Calculated properties

KNaMgTe2 (Ima2) was studied in PBE, where its bulk modulus equals 17 GPa. Within r²SCAN, BiY4O4Br (Imma) is found to have a volume of 19.3 Å³/atom. Within PBE, IrW (Cmcm) is found to have a density of 20.20 g/cm³, a cohesive energy of 7.99 eV/atom and a states at Fermi level of 1.04 per eV per atom. Within HSE06, Rb2NaAsF6 (Fm-3m) is found to have a theoretical band gap of 5.93 eV. Within HSE06, wurtzite BeO (P6_3mc) is found to have a magnetic moment of 0.00 μB/atom. (H3O)Cs3(SO4)2·H2O (Cm) was studied in r²SCAN, where its formation energy equals -1.59 eV/atom. Within r²SCAN+D4 with independent particles and HSE06's gap, at 589 nm, LaLiP2Se6 (R3) (gap: HSE06, wavelength: 589, thickness: 500) is found to have a refractive index at 589 nm of 2.76 and a birefringence at 589 nm of 0.441. Within r²SCAN+rVV10, AlTeBr (P21/c) is found to have a density of 4.02 g/cm³, an energy above competing phases of 10 meV/atom and a cohesive energy of 3.44 eV/atom. Within GW (G0W0@r²SCAN), SrThAs2 (R-3m) (start: r²SCAN) is found to have a theoretical band gap of 0.71 eV. Within HSE06, Cd3NaSeI5 (Cm) is found to have a formation energy of -0.84 eV/atom. Within r²SCAN, TaHfSi (P4/nmm) is found to have a density of 12.12 g/cm³, an energy above competing phases of 0 meV/atom, a cohesive energy of 7.03 eV/atom and a states at Fermi level of 0.35 per eV per atom. Au5Ag3Se4 (P-1) was studied in r²SCAN+rVV10, where its formation energy equals -0.04 eV/atom. Zr3Nb11C4 (P4mm) was studied in r²SCAN, where its magnetic moment equals 0.00 μB/atom. MgSeO3 (P2_13) was studied in PBE, where its magnetic moment equals 0.00 μB/atom. Within PBE against the same mixture, CaSiO6H6 (R3) (compare: mixture) is found to have an energy in PBE above the mixture of its competing phases of 80 meV per atom. Mo2W2Na2O13 (Fmm2) was studied in r²SCAN, where its magnetic moment equals 0.00 μB/atom.